DFT results

BaYCuS3 in Cmcm by HSE06 => computed minimum vertical gap between the valence and conduction bands 2.36 eV
Sc6Co2H in P21/c by r²SCAN => crystal density 4.00 g cm⁻³, energy above the lowest-energy combination of other phases 41 meV per atom, cohesive energy (E_coh) 4.21 eV per atom, total DOS at the Fermi energy 0.89 per eV per atom
PbCrO(BO3) in Pnma by r²SCAN+U => shear elastic modulus 49 GPa, E 124 GPa
In3AlSb4 in P-43m by r²SCAN+rVV10 => largest principal value of the r2SCAN BTE lattice thermal conductivity tensor at 300 K 12.19 W/m-K
ScAsTe in Pnma by LAK => computed LAK direct–fundamental gap difference 0.07 eV
Ca2InN(041) surface in Cmcm by r²SCAN => work function Φ 3.0 eV
Sr2BeSi2O7 in P-421m by HSE06 => computed minimum vertical gap between the valence and conduction bands 6.99 eV, computed band-gap energy (incl. SOC) 6.80 eV
Al4C2SeS in I-4 by HSE06 => computed minimum vertical gap between the valence and conduction bands 2.28 eV